When the exchange reaction MoCl<sub>4</sub>(g) + BH<sub>3</sub>(g) → MoHCl<sub>3</sub>(g) + BH<sub>2</sub>Cl(g) is calculated with collision-limit rate theory on r²SCAN-D4//ωB97X-D3(BJ) (remark: not checked against measurements; no saddle was found, and the real rate may be far lower), the base-10 logarithm of an upper limit to the limiting high-pressure rate constant k<sub>∞</sub> in cm³ molecule⁻¹ s⁻¹ at 100 °C is -9.7, the base-10 logarithm of an upper limit to the limiting high-pressure rate constant k<sub>∞</sub> in cm³ molecule⁻¹ s⁻¹ at 200 °C is -9.4, the base-10 logarithm of an upper limit to the limiting high-pressure rate constant k<sub>∞</sub> in cm³ molecule⁻¹ s⁻¹ at 300 °C is -9.3 and the base-10 logarithm of an upper limit to the limiting high-pressure rate constant k<sub>∞</sub> in cm³ molecule⁻¹ s⁻¹ at 400 °C is -9.2.